Calculated properties

- Al2Ba4NaB8O18Cl3 in P42nm, tetragonal: an estimate of Ce³⁺'s light (r2SCAN+U ΔSCF and a learned potential's force constants) estimated Stokes shift of the Ce³⁺ emission 0.21 eV, estimated spectral width of each of the two luminescence bands of trivalent cerium at 300 K 180 meV
- GdSbTe3 in R3m: HSE06 calculated energy gap 1.10 eV
- Y2Sc3Rh2 in C2/m, (100) surface: PBEsol surface formation energy 1.15 J/m²
- MgIn2N2 (magnesium indium nitride) in P63/mmc, hexagonal: HSE06 calculated smallest direct gap 1.15 eV, calculated band gap with SOC 1.08 eV
- Pt15RuSe16 (platinum ruthenium selenide) in Fmmm, orthorhombic: r²SCAN heat of formation -0.33 eV atom⁻¹
- Mn5PdS8 in F-43m: r²SCAN largest atomic magnetic moment 3.96 μ_B, magnetization 0.41 T, modulus of the electron spin polarization P(EF) 91 %, energy of the lowest non-ferromagnetic order relative to the ferromagnetic state -25 meV per magnetic atom
- CuEr2Ge4O12 in P-1, triclinic, (110) face: r²SCAN surface formation energy 0.85 J/m²
- TiPd2 in I4/mmm, (103) surface: r²SCAN surface formation energy 1.87 J/m²
- Mg3Hg12WS16 (magnesium mercury tungsten sulfide) in I-43m, cubic, (301) face: r2SCAN+rVV10 (remark: perhaps lowered by a distortion) surface formation energy 0.32 J/m²
- Ga3Cu3Te4Se2 in C2, monoclinic, Ta_{Cu}: the study of a defect (r2SCAN+rVV10, along one configuration coordinate) full width at half height of the defect luminescence band at 300 K 0.22 eV, HR factor of the defect 10.3
- LiBiS2 in R-3m: r2SCAN+rVV10 calculated density 5.49 g cm⁻³, formation energy with respect to competing phases -10 meV/atom, cohesive energy Ec 3.44 eV atom⁻¹
- ZrNb2C3 in P-3m1: r²SCAN shear modulus 204 GPa, Young's modulus E 493 GPa
- K2PdS2 (potassium palladium sulfide) in Immm, orthorhombic, (011) face: r²SCAN surface formation energy 0.33 J/m²
- Ti6AuZn in Fm-3m: r²SCAN (remark: the magnetic order is undecided) largest atomic magnetic moment 0.85 μ_B, magnetization 0.19 T, modulus of the electron spin polarization P(EF) 23 %, energy of the lowest non-ferromagnetic order relative to the ferromagnetic state -2 meV per magnetic atom
- Ba3SbBO3 in P63/mmc, hexagonal, (10-12) face: r2SCAN+rVV10 (remark: about 0.8 eV more on a face of like energy) EA (semi-local DFT) 0.61 eV, semilocal ionization energy 2.50 eV
- Mo7WCa8Sr8Ba8O48 in F-43m, cubic: HSE06 calculated energy gap 3.48 eV